- SnGe2SiO8 [P2/m, no. 10]: MACE-MPA-0+D3(BJ) (machine-learned potential) (remark: doubtful: the cell and its end members may not have kept one structure) energy of mixing ΔE_mix (reference states: Ge3SiO8 and Sn3SiO8, both in space group P2/m) 29.73 meV/atom